DFT results

compound & symmetry & theory & remark & energy relative to the P-3m1 order with 50% unlike pairs [meV/atom] \\
\hline
InScN₂ & P6̄m2 & LDA & doubtful: it includes the strain energy of another functional's geometry & 37.47 \\
Cu₂SnBi & P3m1 & r²SCAN & doubtful & -1.671 \\
InSnCu₂ & P6̄m2 & PET-OMat-S (machine-learned potential) & - & -7.982 \\